Computed values

Task: estimate the r2SCAN+U result for CaVSi₂O₇ [No. 5].
Answer: elastic tensor component C44 87.7 GPa, elastic tensor component C55 103 GPa, elastic tensor component C66 71.8 GPa, elastic tensor component C15 -7.8 GPa, elastic tensor component C25 34.5 GPa and elastic tensor component C35 13.7 GPa

Q: What does r2SCAN+rVV10 give for La₇GeP₅ [No. 63]?
A: The elastic tensor component C11 is 122 GPa, the elastic tensor component C12 is 52.0 GPa, the elastic tensor component C13 is 35.4 GPa, the elastic tensor component C22 is 106 GPa, the elastic tensor component C23 is 47.7 GPa and the elastic tensor component C33 is 103 GPa.

Q: What does r²SCAN give for HfZrIrPd [F-43m]?
A: The elastic tensor component C11 is 195 GPa, the elastic tensor component C12 is 177 GPa and the elastic tensor component C44 is 51.4 GPa.

Q: What does r²SCAN give for Sr₂TaN₃ [No. 15]?
A: The elastic tensor component C44 is 40.4 GPa, the elastic tensor component C55 is 42.5 GPa, the elastic tensor component C66 is 29.7 GPa, the elastic tensor component C15 is -12.7 GPa, the elastic tensor component C25 is -14.6 GPa and the elastic tensor component C35 is 1.2 GPa.

Task: estimate the r2SCAN+rVV10 result for PdRh₂Te₆ [No. 162].
Answer: elastic tensor component C11 117 GPa, elastic tensor component C12 61.4 GPa, elastic tensor component C13 37.5 GPa, elastic tensor component C33 70.3 GPa, elastic tensor component C44 24.3 GPa and elastic tensor component C15 6.3 GPa

Task: estimate the r2SCAN+rVV10 result for C₁₂H₂₂O₄Pb (lead(II) hexanoate) [No. 2].
Answer: elastic tensor component C45 -0.3 GPa, elastic tensor component C46 -1.5 GPa and elastic tensor component C56 -0.6 GPa

Task: estimate the r²SCAN result for Ga2Se2S [Cc].
Answer: elastic tensor component C46 -0.6 GPa

Q: What does r²SCAN give for Ti₄VRu₃ [No. 47]?
A: The elastic tensor component C44 is 121 GPa, the elastic tensor component C55 is 86.5 GPa and the elastic tensor component C66 is 84.9 GPa.

Q: What does r²SCAN give for Ca₂Pd₂Al₃ [No. 12]?
A: The elastic tensor component C46 is 2.1 GPa.

Task: estimate the r²SCAN result for CsCr₅Se₈ [No. 12].
Answer: elastic tensor component C46 7.4 GPa

Task: estimate the r²SCAN result for Ru2TaIn [P4/mmm].
Answer: elastic tensor component C11 359 GPa, elastic tensor component C12 197 GPa, elastic tensor component C13 142 GPa, elastic tensor component C33 325 GPa, elastic tensor component C44 106 GPa and elastic tensor component C66 119 GPa

Task: estimate the r²SCAN result for TiMoGa₆ [No. 123].
Answer: elastic tensor component C11 226 GPa, elastic tensor component C12 122 GPa, elastic tensor component C13 60.6 GPa, elastic tensor component C33 248 GPa, elastic tensor component C44 80.7 GPa and elastic tensor component C66 122 GPa